Relaxed structures from a DFT study of these cases:
- cleavage on the (01-12) plane of LiTaO3 (R3c); LiNbO3-type structure
- the (01-12) surface of LiTaO3 (R3c); LiNbO3-type structure, cut between atomic planes 1.03 Å apart, with Li outermost on one side and O on the other

They can include metastable forms, forms that only their symmetry keeps from distorting, and reference structures, such as a clean host or a free molecule. Many lattices were held, and may come from another functional. Learned potentials proposed many of the starting structures, and made any amorphous part.

A slab (10 Li, 30 O and 10 Ta atoms), relaxed in r2SCAN with the first 12 atoms held:
50
Lattice="5.1357 0 0 0 5.4722 0 0 0 32.5" pbc="T T F"
Li 2.568 1.156 14.042
Li 0 3.892 14.042
O 4.132 2.451 15.069
O 3.571 5.187 15.069
Ta 0 0.93 15.66
Ta 2.568 3.666 15.66
O 1.646 1.848 16.004
O 0.922 4.584 16.004
O 4.493 0.906 17.464
O 3.21 3.642 17.464
Li 2.568 1.482 17.78
Li 0 4.218 17.78
O 3.99 1.693 7.382
O 3.724 4.427 7.382
Ta 5.018 0.243 8.108
Ta 2.689 2.979 8.11
O 1.462 1.393 8.235
O 1.118 4.134 8.208
O 4.446 0.234 9.857
O 3.257 2.978 9.86
Li 2.47 0.785 10.176
Li 0.058 3.545 10.227
O 1.036 2.059 11.194
O 1.523 4.794 11.191
Ta 0.015 0.563 11.889
Ta 2.543 3.297 11.887
O 3.507 1.518 12.162
O 4.191 4.252 12.154
O 0.663 0.569 13.63
O 1.901 3.306 13.63
O 1.548 0.024 18.803
O 1.021 2.76 18.8
Ta 0.034 1.246 19.492
Ta 2.537 3.983 19.507
O 3.513 2.196 19.757
O 4.193 4.936 19.756
O 0.672 1.253 21.239
O 1.906 3.98 21.246
Li 2.601 1.814 21.615
Li 0.003 4.598 21.658
O 3.574 0.4 22.643
O 4.154 3.149 22.649
Ta 0 1.604 23.275
Ta 2.6 4.293 23.333
O 0.916 5.251 23.535
O 1.715 2.482 23.594
Li 2.727 1.24 24.864
O 4.587 1.516 25.014
O 3.109 4.603 25.05
Li 4.912 5.067 25.19

A slab (10 Li, 30 O and 10 Ta atoms), relaxed in r2SCAN with the first 14 atoms held:
50
Lattice="5.1357 0 0 0 5.4722 0 0 0 30.2" pbc="T T F"
Li 2.568 1.156 12.699
Li 0 3.892 12.699
O 4.132 2.451 13.726
O 3.571 5.187 13.726
Ta 0 0.93 14.318
Ta 2.568 3.666 14.318
O 1.646 1.848 14.661
O 0.922 4.584 14.661
O 4.493 0.906 16.122
O 3.21 3.642 16.122
Li 2.568 1.482 16.437
Li 0 4.218 16.437
O 1.565 0.041 17.464
O 1.003 2.777 17.464
O 3.98 1.687 6.039
O 3.712 4.423 6.04
Ta 5.01 0.238 6.766
Ta 2.68 2.975 6.767
O 1.453 1.388 6.885
O 1.106 4.127 6.877
O 4.438 0.235 8.515
O 3.251 2.973 8.516
Li 2.472 0.778 8.84
Li 0.059 3.536 8.872
O 1.032 2.057 9.851
O 1.519 4.792 9.85
Ta 0.012 0.561 10.547
Ta 2.54 3.295 10.545
O 3.504 1.516 10.819
O 4.187 4.251 10.813
O 0.661 0.568 12.287
O 1.9 3.305 12.288
Ta 0.033 1.25 18.15
Ta 2.538 3.987 18.164
O 3.508 2.197 18.413
O 4.197 4.937 18.415
O 0.673 1.257 19.897
O 1.909 3.983 19.904
Li 2.6 1.799 20.269
Li 0.002 4.595 20.321
O 3.573 0.399 21.303
O 4.155 3.149 21.312
Ta 5.135 1.602 21.934
Ta 2.598 4.29 21.989
O 0.915 5.248 22.184
O 1.714 2.48 22.254
Li 2.726 1.235 23.532
O 4.589 1.507 23.675
O 3.104 4.6 23.709
Li 4.913 5.057 23.84

A slab (10 Li, 30 O and 10 Ta atoms), relaxed in r2SCAN with the first 10 atoms held:
50
Lattice="5.1357 0 0 0 5.4722 0 0 0 33" pbc="T T F"
O 4.493 0.906 15.187
O 3.21 3.642 15.187
Li 2.568 1.482 15.502
Li 0 4.218 15.502
O 1.565 0.041 16.529
O 1.003 2.777 16.529
Ta 0 1.256 17.121
Ta 2.568 3.992 17.121
O 3.49 2.174 17.464
O 4.213 4.91 17.464
O 3.393 3.208 7.652
Li 0.082 3.427 7.964
O 1.021 2.046 8.933
O 1.295 4.726 8.899
Ta 2.643 3.273 9.265
Ta 0.123 0.565 9.762
O 3.641 1.64 9.953
O 4.055 4.465 9.974
O 0.806 0.613 11.476
O 1.925 3.303 11.461
Li 5.083 3.616 11.521
Li 2.726 1.214 11.659
O 4.15 2.405 12.792
O 3.631 5.178 12.781
Ta 2.539 3.658 13.213
Ta 0.055 0.898 13.381
O 1.647 1.858 13.796
O 0.96 4.611 13.791
O 0.681 1.247 18.995
O 1.938 3.917 19.011
Li 5.133 4.245 19.07
Li 2.604 1.834 19.185
O 3.519 0.377 20.34
O 4.104 3.052 20.361
Ta 0.025 1.467 20.775
Ta 2.576 4.28 20.927
O 1.527 2.523 21.337
O 0.899 5.223 21.326
O 4.372 1.593 22.732
Li 0.045 4.15 22.704
O 3.217 4.245 22.722
Li 2.441 2.049 22.969
O 1.197 3.182 24.127
O 1.576 0.607 24.206
Ta 5.065 1.659 24.429
Ta 2.545 4.47 24.863
O 4.182 0.162 25.256
O 3.92 2.983 25.252
Li 5.049 4.292 26.348
O 1.759 4.452 26.461

A slab (10 Li, 30 O and 10 Ta atoms), relaxed in r2SCAN with the first 14 atoms held:
50
Lattice="5.1357 0 0 0 5.4722 0 0 0 30.2" pbc="T T F"
Li 2.568 1.156 12.699
Li 0 3.892 12.699
O 4.132 2.451 13.726
O 3.571 5.187 13.726
Ta 0 0.93 14.318
Ta 2.568 3.666 14.318
O 1.646 1.848 14.661
O 0.922 4.584 14.661
O 4.493 0.906 16.122
O 3.21 3.642 16.122
Li 2.568 1.482 16.437
Li 0 4.218 16.437
O 1.565 0.041 17.464
O 1.003 2.777 17.464
O 3.985 1.677 6.032
O 3.718 4.413 6.032
Ta 5.015 0.231 6.765
Ta 2.689 2.967 6.765
O 1.459 1.379 6.882
O 1.109 4.115 6.882
O 4.44 0.231 8.51
O 3.264 2.967 8.51
Li 2.475 0.775 8.843
Li 0.093 3.511 8.843
O 1.044 2.046 9.844
O 1.524 4.782 9.844
Ta 0.02 0.552 10.545
Ta 2.548 3.288 10.545
O 3.513 1.513 10.815
O 4.191 4.249 10.815
O 0.667 0.565 12.284
O 1.901 3.301 12.284
Ta 0.034 1.25 18.161
Ta 2.534 3.986 18.161
O 3.51 2.202 18.411
O 4.193 4.938 18.411
O 0.673 1.257 19.903
O 1.894 3.993 19.903
Li 2.613 1.852 20.313
Li 5.091 4.588 20.313
O 3.59 0.384 21.267
O 4.114 3.12 21.267
Ta 5.13 1.633 21.945
Ta 2.573 4.369 21.945
O 1.671 2.534 22.226
O 0.897 5.27 22.226
O 4.531 1.536 23.677
O 3.173 4.273 23.677
Li 2.88 2.387 23.836
Li 4.823 5.123 23.836
